First-principles data

PBEsol+D3(BJ)-ATM gives Au₈Sn (I4/mmm) a formation energy of -0.04 eV/atom.
optPBE-vdW predicts that the Al_{Si} defect (site 2 of 3) in beta′-Mg₉Si₅ (1-in-10 replacement) has a density of states within about 0.4 eV of the Fermi level of 0.217 states/eV per atom.
HSE06+D3(BJ) gives a sheet of AlB7N4P4 (Cm) (1 layer) a density of states within about 0.2 eV of the Fermi level of 0.041 states/eV per atom.
r2SCAN meta-GGA gives the neutral Zn_{Cu} defect in BaCuZnAl (R3m) (simulation box of 32 atoms) a mean outward shift of the defect site's first shell of neighbours of 0.027 Å and a largest shift of a host atom of 0.040 Å.
r2SCAN+rVV10 predicts that the K₂MgCoH₆(112̄0) surface (P3̄m1) (thickness t = 5.7 Å) has a surface energy of 0.36 J/m2.
DFT (PBEsol) predicts that Zn substituting for Al in Pt2Al (Pnma) (1 in 8) has a density of states within about 0.4 eV of the Fermi level of 0.375 states/eV per atom.
r2SCAN meta-GGA predicts that a (112̄0)-oriented film of MoRuGe (approximately 8 Å thick, indexed in the ordered unit cell, with Co on the outermost Ru sites) has a work function of 4.69 eV.
r2SCAN meta-GGA predicts that the Sc₂S(1 0 0) surface (P4/nmm) (thickness t = 10.8 Å) has a surface energy of 1.22 J/m2.
DFT (PBEsol) gives the In_{Ga} defect in LaAuGa₂ (R3̄m) (1-in-16 replacement) a density of states within about 0.4 eV of the Fermi level of 0.473 states/eV per atom.
HSE06 hybrid DFT gives a neutral As interstitial in Al2AsBi (I-42d) (32-atom cell, from the pure elements) (remark: doubtful: it includes the strain energy of another functional's geometry) a formation energy of 2.63 eV.
r2SCAN+D3(BJ) gives the neutral Sc_{Ba} defect in BaSc₂HfO₆ (Pmc2₁) (40-atom host supercell, chemical potentials taken from the elemental phases) (remark: doubtful: it includes the strain energy of another functional's geometry) a formation energy of 0.67 eV.
DFT-LDA predicts that the neutral V_{Br} defect (next to 1 I) in KIBr₆ (P1̄) (simulation box of 24 atoms) has a net spin moment of the cell of 1 μB and a largest spin moment on one atom of 0.492 μB.
rVV10 gives a 2D form of NbWSSe₃ (Pmn2₁) (number of layers: 4) a density of states within about 0.2 eV of the Fermi level of 0.477 states/eV per atom.
HISS gives the SrHN(1 1 0) surface (I4mm) (thickness t = 7.9 Å) (remark: doubtful: the cell's symmetry or starting geometry may have kept it from a lower structure) a calculated smallest direct gap of 2.059 eV.
rev-vdW-DF2 gives ZrTe₂ (zirconium ditelluride) (P6₃mc) a density of states within about 0.4 eV of the Fermi level of 0.327 states/eV per atom.
vdW-DF3-opt1 predicts that a neutral Te vacancy (site 2 of 2) in CaMo6Te6 (P-6) (26-atom cell) has a calculated gap between filled and empty levels of 0.000 eV.